Computed values

Within RPBE//rev-vdW-DF2, PH3* dissociation to PH2* + H* on the RuAl(110) surface exposing both Al and Ru (remark: not checked against measurements) is found to have a reaction energy (each species adsorbed separately) of -0.89 eV.
the reaction Rh(CH2CHCH2)(CO)2* → Rh(CO)2* + CH2CHCH2* on Rh(100) was studied in r2SCAN+rVV10//rev-vdW-DF2 (remark: this method puts whole depositions too far uphill), where its reaction energy (each species adsorbed separately) equals -0.38 eV.
AlH3* → AlH2* + H* on the Al-terminated D0₂₃ ZrAl3(110) surface was studied in RPBE//rev-vdW-DF2 (remark: this method puts whole depositions too far uphill), where its reaction energy (each species adsorbed separately) equals 0.17 eV.
Within RPBE//rev-vdW-DF2, the reaction Al(CH3CH(CH2)CH3)(iPr-amd)* → Al(iPr-amd)* + CH3CH(CH2)CH3* on Al/Cu-terminated θ-CuAl2(101) (iPr-amd: N,N'-diisopropylacetamidinate) (remark: this method puts whole depositions too far uphill) is found to have a reaction energy (each species adsorbed separately) of -0.31 eV.
The reaction O-H* + O-MoCl4* → (O)2MoCl3* + HCl (later ligand exchange; following O-H* + MoCl5 → O-MoCl4* + HCl; the grafted Mo is bonded to one O of the surface) on hydroxyl-terminated α-Al2O3(0001), 15.3 bridging OH per nm² (lateral cell area of 1.37 nm²) was studied in r2SCAN+rVV10 (remark: not checked against measurements), where its reaction energy (to the separated products, at the best site found) equals 0.37 eV.
AlHI2* → AlHI* + I* on the Al-terminated NiAl(100) surface was studied in optB88-vdW//rev-vdW-DF2 (remark: this method puts whole depositions too far uphill), where its reaction energy (each species adsorbed separately) equals -0.29 eV.
The reaction Ge-Ge + H2O → Ge-OH + H-Ge of one molecule with one Ge-Ge bond in vitreous GeSe (average of 3 typical bonds) was studied in rev-vdW-DF2 on r2SCAN+rVV10 geometries (remark: the same calculation in r2SCAN+rVV10 missed its lab check on reaction energies; a learned potential made the glass; many such bonds gave no path; at some sites the attacked bond doesn't fully break; at some sites it includes a lasting rearrangement of the glass), where its reaction energy (from the free gas and the empty glass, negative if favourable) equals 0.94 eV.
The etch step (*F)(*PF)GaF2 → the surface without it + GaF3(g) (GaF3 leaving; once the site has reacted with 3 F2) on clean (110) surface of GaP (A = 1.25 nm² per surface cell) was studied in r2SCAN+rVV10 (remark: not checked against measurements), where its reaction energy (to the separated products) equals 1.95 eV and its desorption energy of the gaseous product equals 1.98 eV.
Within rev-vdW-DF2, the dissociation of adsorbed NH3 into adsorbed NH2 and H on NH-precovered Ru(10-15) (8.9 NH per nm²) (lateral cell area: 1.35 nm²) (remark: not checked against measurements) is found to have a reaction energy (each species adsorbed separately) of -0.31 eV.
surface I-transfer reaction between Al(CH3CH(CH2)CH3)2* and CuI* yielding Al(CH3CH(CH2)CH3)2I* and Cu* on Al/Cu-terminated η2-CuAl(001) (b < c < a) was studied in RPBE//rev-vdW-DF2 (remark: this method puts whole depositions too far uphill), where its reaction energy (each species adsorbed separately) equals 0.33 eV.
Within optB88-vdW//rev-vdW-DF2, the AlH3* + NiCl2* → AlH3Cl* + NiCl* step on the (10-11) surface of Ni2Al3 with Al termination (remark: this method puts whole depositions too far uphill) is found to have a reaction energy (each species adsorbed separately) of -0.05 eV.
the reaction Hf(MeCp)2(NH3)* → Hf(MeCp)2* + NH3* on Hf/N-terminated HfN(100) was studied in RPBE//rev-vdW-DF2 (remark: this method puts whole depositions too far uphill), where its reaction energy (each species adsorbed separately) equals -1.51 eV.
the dissociation of adsorbed SiH2I2 into adsorbed SiHI2 and H on Mo/Si-terminated tetragonal MoSi2(110) was studied in RPBE//rev-vdW-DF2 (remark: not checked against measurements), where its reaction energy (each species adsorbed separately) equals 0.02 eV.
Within ωB97M-V//r2SCAN+rVV10, the etch step F2(g) → 2 F (together on 1 Hf), with the surface's Hf-O and O-O formed, and O-Hf parted (F2 breaking its F-F bond) on clean surface of amorphous HfO2 (A = 1.19 nm² per surface cell) (remark: not checked against measurements; one patch of a glass that a learned potential made; other bonds change too) is found to have a reaction energy (from the separated reactants to the product) of -3.65 eV.
Within RPBE//rev-vdW-DF2, bond scission in adsorbed CH2CNH yielding CH2CN* + H* on the Ni/Si termination of NiSi(010) (Miller indices for b < a < c) (remark: not checked against measurements) is found to have a reaction energy (each species adsorbed separately) of 0.43 eV.
Within optB88-vdW//rev-vdW-DF2, the reaction CH2CHCH2* → CH2CCH2* + H* on Pt(111) (remark: not checked against measurements) is found to have a reaction energy (each species adsorbed separately) of 0.32 eV.
The reaction O-H* + Sn(iPr)(NMe2)3 → O-Sn(iPr)(NMe2)2* + HNMe2 (first ligand exchange) on (101) face of α-cristobalite (SiO2) bearing 4.9 single silanols (≡Si–OH) per square nanometre (lateral cell size 1.63 nm²) was studied in HSE06-D3(BJ)//r2SCAN+rVV10 with a ωB97M-V cluster correction (remark: not checked against measurements; other bonds change too), where its reaction energy (from the separated reactants to the separated products) equals -1.47 eV, its reaction energy (from the separated reactants to the adsorbed products, before desorption) equals -2.05 eV and its desorption energy of the gaseous product equals 0.58 eV.
Within r2SCAN+rVV10, the reaction B(C2H5)2* → BC2H5* + H* + C2H4(g) (β-hydride elimination; the group's β H atom goes to a surface Ge atom that is three or more bonds from its site) at the two atoms of one dimer (Ge-B(C2H5)2 and Ge-H) on otherwise clean Ge(001)-2×1 (2.56 nm² cell) (remark: not checked against measurements) is found to have a reaction energy (to the separated products) of 2.42 eV.
CH2CNCCH2* dissociation to CH2CNCCH* + H* on the CoSi2(110) surface exposing both Co and Si was studied in rev-vdW-DF2 (remark: not checked against measurements), where its reaction energy (each species adsorbed separately) equals 0.51 eV.
Within optB88-vdW//rev-vdW-DF2, the bond scission of adsorbed CH2CH(CH2)O that gives CH2CH(CH)O* and H* on iridium (100) (remark: not checked against measurements) is found to have a reaction energy (each species adsorbed separately) of 0.01 eV.
Within r2SCAN+rVV10, the reaction H2 → H* + H* (dissociative adsorption) on bare Ti(0001) (1.19 nm² cell) (remark: not checked against measurements; r2SCAN+rVV10's magnetism here may be an artefact) is found to have a reaction energy (from the separated reactants to the product) of -2.22 eV and a reaction energy (from the separated reactants to the product, at the best site found) of -2.43 eV.
Within r2SCAN+rVV10, the reaction SiHCl3(g) → SiHCl2* + Cl* (dissociative adsorption; SiHCl2 goes to the Ge atom and Cl to the B atom) at the two atoms of one dimer (bare Ge and bare B) on hydrogen-passivated (2×1) reconstruction of the germanium (001) surface, outside the reaction site (lateral cell area of 2.56 nm²) (remark: not checked against measurements; its electronic state is in doubt) is found to have a reaction energy (from the separated reactants to the product) of -1.30 eV.
Within optB88-vdW//rev-vdW-DF2, the elementary step N2H4* + Cl* ⟶ NH2NH* + HCl* on Cl-precovered Mo(321) at 7.2 Cl per nm² (lateral cell area: 1.11 nm²) (remark: not checked against measurements) is found to have a reaction energy (each species adsorbed separately) of 1.48 eV.
Within PBE0-D3(BJ) on r2SCAN+rVV10 geometries, the reaction Si-C + HCl → Si-Cl + H-C of one molecule with one Si-C bond in SiOCN (amorphous, 11 at% H, model formula Si40O40N18C10H14) (scissile bond of 1.98 Å chosen to give a low-energy transition structure, attacked Si center bearing 3 O and 1 C, departing C bearing 2 H and 2 Si, angled 101°, 102° and 140° from that bond) (remark: the same calculation in r2SCAN+rVV10 missed its lab check on reaction energies; the glass is a bond-switching model; includes a lasting rearrangement of the glass) is found to have a reaction energy (from the free gas and the empty glass, negative if favourable) of -2.91 eV.